Calculated properties

## Ni$_{5}$SnS [P4/mmm, #123]
r2SCAN results
formation energy: -0.19 eV/atom

## CaNi$_{2}$In$_{3}$ [Cmcm, #63]
r2SCAN results
volume: 19.7 Å³/atom

## NaGdTeS [R3m, #160]
r2SCAN+rVV10 results
quadrupole coupling size (S): 1.56 MHz
highest NQR line (S): 0.782 MHz

## Ca$_{2}$GeO$_{4}$ [P2$_{1}$/c, #14]
r2SCAN results
bulk over shear modulus: 2.21
longitudinal sound speed: 6.40 km/s
transverse sound speed: 3.40 km/s
mean sound speed: 3.80 km/s
Debye temperature: 481 K
minimum lattice thermal conductivity: 1.3 W/(m K)

## filled skutterudite LaRu$_{4}$As$_{12}$
r2SCAN results
colour CIELAB (L*): 75
colour CIELAB (a*): -1
colour CIELAB (b*): -2
colour CIELAB (C*): 2

## ScNi$_{5}$ [F$\bar{4}$3m, #216]
r2SCAN results
electrons per atom (filled shells, Sc 3d): 2.0
band centre from the Fermi level (filled shells, Sc 3d): -2.38 eV
electrons per atom (filled shells, Ni 3d): 8.8
band centre from the Fermi level (filled shells, Ni 3d): -2.04 eV

## LaMg$_{2}$SnN [P4/mmm, #123]
r2SCAN results
states at Fermi level with spin-orbit coupling: 0.06 per eV per atom

## Rb2IrCl4F2 [C2/m, #12]
r2SCAN+rVV10 results
volume: 24.1 Å³/atom